We ran LAK on Al$_{3}$As$_{7}$B$_{2}$In$_{2}$ (R3m, No. 160) and found that its R at 589 nm is 31.46 %, its refractive index at a wavelength of 589 nm is 3.511, its optical extinction coefficient at a wavelength of 589 nm is 0.374, its refractive index at a wavelength of 193 nm is 1.464 and its optical extinction coefficient at a wavelength of 193 nm is 2.685.
When Al$_{4}$TaZr (F$\bar{4}$3m, No. 216) (with the lattice vectors of HfZrAl$_{4}$) is calculated with r²SCAN, the R at 589 nm is 52.76 %, the refractive index at a wavelength of 589 nm is 3.888, the optical extinction coefficient at a wavelength of 589 nm is 3.005, the refractive index at a wavelength of 193 nm is 1.388 and the optical extinction coefficient at a wavelength of 193 nm is 2.586.
We ran GGA-PBEsol on Ni2N (P42/mnm) and found that its R at 589 nm is 58.98 %, its refractive index at a wavelength of 589 nm is 3.123, its optical extinction coefficient at a wavelength of 589 nm is 3.668, its refractive index at a wavelength of 193 nm is 1.478 and its optical extinction coefficient at a wavelength of 193 nm is 1.116.
When PtCu3 (Pmm2) is calculated with GGA-PBEsol, the R at 589 nm is 63.14 %, the refractive index at a wavelength of 589 nm is 2.393, the optical extinction coefficient at a wavelength of 589 nm is 3.802 and the optical extinction coefficient at a wavelength of 193 nm is 1.684.
We ran GGA-PBEsol on NiAuIn4 (P4/mmm) and found that its R at 589 nm is 62.78 %, its refractive index at a wavelength of 589 nm is 3.387, its optical extinction coefficient at a wavelength of 589 nm is 4.142, its refractive index at a wavelength of 193 nm is 0.761 and its optical extinction coefficient at a wavelength of 193 nm is 1.756.
When Cd$_{5}$S$_{2}$SeTe$_{2}$ (I4mm, No. 107) is calculated with LAK, the R at 589 nm is 25.94 %, the refractive index at a wavelength of 589 nm is 3.054, the optical extinction coefficient at a wavelength of 589 nm is 0.243, the refractive index at a wavelength of 193 nm is 1.889 and the optical extinction coefficient at a wavelength of 193 nm is 1.694.
We ran r²SCAN on Ni$_{3}$W (P6$_{3}$/mmc, No. 194) and found that its R at 589 nm is 64.35 %, its optical extinction coefficient at a wavelength of 589 nm is 4.463, its refractive index at a wavelength of 193 nm is 1.136 and its optical extinction coefficient at a wavelength of 193 nm is 2.269.
When Al$_{4}$HfZr (F$\bar{4}$3m, No. 216) is calculated with r²SCAN, the R at 589 nm is 59.20 %, the refractive index at a wavelength of 589 nm is 4.213, the optical extinction coefficient at a wavelength of 589 nm is 3.759, the refractive index at a wavelength of 193 nm is 1.306 and the optical extinction coefficient at a wavelength of 193 nm is 2.539.
We ran TPSS on rutile-type O$_{2}$Ru (under +6.75% shear between [100] and [001]) and found that its R at 589 nm is 41.09 %, its refractive index at a wavelength of 589 nm is 0.659, its optical extinction coefficient at a wavelength of 589 nm is 1.313, its refractive index at a wavelength of 193 nm is 2.177 and its optical extinction coefficient at a wavelength of 193 nm is 1.244.
We ran r²SCAN on N$_{2}$TaTi$_{2}$V (P4mm, No. 99) (ε$_{biax}$ = -1% in the (100) plane) and found that its R at 589 nm is 54.08 %, its refractive index at a wavelength of 589 nm is 2.855, its optical extinction coefficient at a wavelength of 589 nm is 3.163, its refractive index at a wavelength of 193 nm is 1.715 and its optical extinction coefficient at a wavelength of 193 nm is 2.342.
When In$_{5}$S$_{3}$Sb$_{3}$ (Pmm2, No. 25) (with the lattice vectors of In$_{5}$As$_{3}$S$_{3}$) is calculated with r²SCAN, the R at 589 nm is 31.66 %, the refractive index at a wavelength of 589 nm is 3.524, the optical extinction coefficient at a wavelength of 589 nm is 0.398, the refractive index at a wavelength of 193 nm is 1.254 and the optical extinction coefficient at a wavelength of 193 nm is 2.164.
When Ge$_{2}$PbSi$_{5}$ (Pmm2, No. 25) (P = 8 GPa) is calculated with r²SCAN+rVV10, the R at 589 nm is 40.66 %, the refractive index at a wavelength of 193 nm is 1.044 and the optical extinction coefficient at a wavelength of 193 nm is 2.842.